Computed values

EuPd2P2(001) [#139], terminated by a half-occupied layer of P over Eu | r2SCAN | workfunction 3.40 eV